WC predicts that a neutral Sn interstitial in ZrTi6Sn4 (R-3m) (33-atom cell, from the pure elements) (remark: doubtful: it includes the strain energy of another functional's geometry) has a defect formation enthalpy ΔHf of 3.03 eV.
DFT (PBEsol) gives the (0001) AuNi₃Sb₈ surface (R3̄) (film thickness 3.6 Å) (remark: doubtful) an average DOS within approximately ±0.2 eV of the Fermi level of 0.486 states/eV per atom.
hybrid DFT (HSE06) gives W₈ZnN₉ (R3m) (two widely spaced dopants) (remark: doubtful: the average over energy may be far from the value at the Fermi level itself, and can even change the other way) an average DOS within approximately ±0.4 eV of the Fermi level of 0.353 states/eV per atom.
rev-vdW-DF2 gives a neutral vacancy on the Ba sublattice (13-fold site) in Bi₂Ba₅P (P1̄) (vs. pure elements, 32 atoms/cell) (remark: doubtful: it includes the strain energy of another functional's geometry) a defect formation enthalpy ΔHf of 0.61 eV.
MS-B86bl gives the (100) surface of TiVN (P21/c) (10.0 Å film) an average DOS within approximately ±0.2 eV of the Fermi level of 0.693 states/eV per atom.
DFT (r2SCAN) gives Sn-site Cu in L12 SnPt₃ (Pm3̄m) (dopant: Cu, 25%) an average DOS within approximately ±0.4 eV of the Fermi level of 0.661 states/eV per atom.
hybrid DFT (HSE06) predicts that the (100) HgCdS₂ surface (Pna2₁) (film thickness 7.2 Å) has a ⟨dNN⟩ of 2.464 Å, a separation of the film's two opposite outermost atomic planes of 5.299 Å and a smallest interatomic separation of 2.422 Å.
DFT (r2SCAN) gives Mn substituting for Ru in RuH (Fm-3m) (1 in 16) an a-axis lattice constant of 3.970 Å, a mean dopant-site bond length (CN = 6) of 2.024 Å and a change in average atomic volume of 0.029 %.